We ran PET-OMat-S (machine-learned potential) on the rhodium aluminum fluoride RhAlF6 [R-3, rhombohedral] and found that its lowest optical phonon at the zone centre (negative if imaginary) is 150.6 cm⁻¹.
When CuAu2PdIn [P3m1] is calculated with r²SCAN (remark: doubtful: this method may have relaxed the cell to another structure than the given one; without LO-TO splitting), the top optical phonon is 193 cm⁻¹.
When intermetallic LiMgHgBi [F-43m, cubic] is calculated with GGA-PBEsol (remark: without LO-TO splitting), the top optical phonon is 211 cm⁻¹.
When La2Pd2PBiO2 [P4mm, tetragonal] is calculated with optPBE-vdW, the density of states within about 0.2 eV of the Fermi level is 0.522 states/eV per atom.
When intermetallic TiCrRu2Ir4 [P4/mmm, tetragonal] is calculated with PET-OMat-S (machine-learned potential), the elastic constant C44 is 222.9 GPa, the highest zone-centre vibration of the computed cell is 245.2 cm⁻¹, the energy of mixing from TiCrIr6 and TiCrRu6 in the P4/mmm structure is -33.44 meV/atom, the Poisson's ratio (Hill average) is 0.245, the longitudinal speed of sound in a polycrystal is 5.626 km/s and the transverse speed of sound in a polycrystal is 3.269 km/s.
When AgCu2SbTe4 [C2/m, monoclinic] is calculated with r²SCAN, the density of states within about 0.4 eV of the Fermi level is 0.381 states/eV per atom and the highest zone-centre vibration of the computed cell is 207.7 cm⁻¹.
When intermetallic Cu4Bi [I4/m, tetragonal] is calculated with HSE12 (remark: without LO-TO splitting), the top optical phonon is 170 cm⁻¹.
When intermetallic NiSn [Pm-3m, cubic] is calculated with LDA, the density of states within about 0.2 eV of the Fermi level is 0.532 states/eV per atom and the mean Fermi velocity is 6.143 10⁵ m/s.
We ran r²SCAN on the calcium cobalt boride CaCo3B [Pm-3m, cubic] and found that its spin polarisation near the Fermi level is -10.97 % and its largest spin moment on one atom is 1.565 μB.
We ran r²SCAN on K2FrI2Cl [Cm, monoclinic] and found that its density is 3.639 g/cm³, its mean distance to the nearest neighbour is 3.428 Å, its lattice constant a is 26.38 Å, its lattice constant b is 4.987 Å, its lattice constant c is 8.674 Å and its β of the conventional cell is 109.2 °.
When β-Nb2C is calculated with r²SCAN, the lattice constant a is 5.431 Å, the lattice constant c is 4.948 Å, the density is 7.797 g/cm³, the mean distance to the nearest neighbour is 2.188 Å and the mean distance from Nb to its 3 nearest neighbours is 2.194 Å. In experiments on it, a = 5.417, c = 4.972 Å (hexagonal). In experiments on Nb2C (phase not stated), the density is 7.8 g/cm³.
When AlB2-type CrB2 is calculated with HISS, the lowest optical phonon at the zone centre (negative if imaginary) is 446.9 cm⁻¹.
When the zirconium titanium nitride Zr3TiN [Pm-3m, cubic] is calculated with WC, the lowest optical phonon at the zone centre (negative if imaginary) is 164.8 cm⁻¹.
When GaInAsSb [P3m1] is calculated with PET-MAD-S 1.6 (machine-learned potential), the lowest optical phonon at the zone centre (negative if imaginary) is 26.63 cm⁻¹.
We ran GGA-PBEsol on the mercury magnesium telluride HgMg3Te4 [Amm2, orthorhombic] (+2% uniaxial deformation along [001]) and found that its lowest optical phonon at the zone centre (negative if imaginary) is 22.90 cm⁻¹.
We ran HSE on intermetallic Zr3Nb3Ir2 [R32, rhombohedral] and found that its density of states within about 0.2 eV of the Fermi level is 0.594 states/eV per atom.
When K2TeBr4I2 [C2/m] is calculated with GGA-PBEsol, the mean electron mass is 0.52 electron masses.
We ran GGA-PBEsol on the potassium sodium phosphide K2NaP [F-43m, cubic] and found that its energy of formation is -0.22 eV per atom.
We ran HSE on intermetallic Sc2IrPd [P4/mmm, tetragonal] and found that its theoretical band gap is 0.00 eV.
We ran r²SCAN on TiSiO4 [I-4m2, tetragonal] (remark: without LO-TO splitting) and found that its top optical phonon is 810 cm⁻¹.
We ran HLE17 on ZnGeN2 [R-3m, rhombohedral] and found that its hole mass (harmonic mean over directions) is 0.749 m_e.
We ran TM on NaIF2 [P63/mmc, hexagonal] and found that its theoretical smallest direct gap is 0.504 eV.
When the copper nickel phosphide CuNiP [P4/nmm, tetragonal] is calculated with HISS, the density of states within about 0.2 eV of the Fermi level is 0.406 states/eV per atom.
We ran HSE on LiCu3 [Pmm2] (remark: doubtful: it includes the strain energy of another functional's geometry) and found that its energy of formation is -0.02 eV per atom.
We ran GGA-PBEsol on ZrHfGe2O8 [I-4, tetragonal] and found that its energy of formation is -2.72 eV per atom.
When the zinc cadmium mercury selenide Zn2CdHgSe4 [I-42m, tetragonal] is calculated with r²SCAN, the density is 6.118 g/cm³, the mean distance to the nearest neighbour is 2.517 Å, the lattice constant a is 5.869 Å, the lattice constant c is 11.97 Å and the mean distance from Zn to its 4 nearest neighbours is 2.472 Å.
We ran HISS on the scandium hafnium nitride ScHf3N4 [Pm-3m, cubic] and found that its volume is 11.4 Å³ per atom.
When Cd6S3Se2Te [P3m1, trigonal] is calculated with Stillinger-Weber (force field), the lowest optical phonon at the zone centre (negative if imaginary) is 35.14 cm⁻¹.
We ran PET-OMAD-S (machine-learned potential) on Ba2MgB2O6 [R-3m] (remark: without LO-TO splitting) and found that its top optical phonon is 1207 cm⁻¹.
When TaNbAu10 [C2/m] is calculated with PET-OMat-S (machine-learned potential), the bulk modulus is 145 GPa.
When C [Fd-3m, cubic] (under biaxial strain of -3% in the (110) plane) is calculated with LCBOP (force field), the energy relative to the unstrained cell is 44.18 meV/atom and the mean in-plane stress, positive in tension is -45.36 GPa.
When Ba4SeTe3 [Pmmm, orthorhombic] is calculated with r²SCAN, the lowest optical phonon at the zone centre (negative if imaginary) is 44.15 cm⁻¹, the mean electronic relative permittivity is 5.193 and the long-wavelength refractive index (mean over directions) is 2.279.